compound, space group, case, method, remark, result
Si3CGe2, P3m1, "(11-20) facet, 7.3 Å film", PBE, -, E_vac − EF 4.6 eV
Ta2NbC3, I4/mmm, -, PET-OMAD-S (machine-learned potential), -, G_VRH 152.3 GPa; Young's modulus (Voigt–Reuss–Hill average) 390.5 GPa; stiffness matrix element C11 488.1 GPa; stiffness matrix element C12 271.3 GPa; stiffness matrix element C13 139.7 GPa; stiffness matrix element C33 609.2 GPa
Si2N2O, Cmc21, "(010) facet, 11.0 Å film", r²SCAN+D3(BJ), -, IP 6.8 eV
Tl2ZnCl4, P21, -, AM05, -, formation energy from the elements -1.2 eV atom⁻¹
ordered In0.5Al0.5P, P-4m2, "neutral P vacancy (VP) (next to 4 Al), 32-atom cell", r²SCAN, doubtful, total magnetic moment per cell 0.999 Bohr magnetons
MgSiTe3, R3m, "two-dimensional crystal, 3 layers", LDA, -, DOS near EF (about ±0.2 eV) 0.474 states/eV per atom
Hf, P6/mmm, "(0001) surface, 13.1 Å film", LDA, -, DOS near EF (about ±0.2 eV) 0.731 states/eV per atom
LiGaAsI, R3m, -, PBE, -, incompressibility 32 GPa
Sc2O3, R-3c, "substitutional As on the O site (AsO), 1 in 24", r²SCAN, -, total magnetic moment per cell 1 Bohr magnetons; maximum local spin moment 0.324 Bohr magnetons
Ba2SbVO6, Fm-3m, -, PBE+U, -, maximum local spin moment 1.955 Bohr magnetons
Cd2HgZn2Se3S2, Cm, -, PBE, -, ρ 5.526 g/cc; ⟨dNN⟩ 2.500 Å; lattice parameter a 13.74 Å; lattice constant b 4.162 Å; c lattice constant 10.28 Å; cell angle beta (conventional cell) 118.8 degrees
CdGeN2, -, "(11-20) surface slab, about 8 Å thick (on the ordered crystal's own axes), with Pb for the outermost Cd", HSEsol, -, theoretical band gap 1.4 eV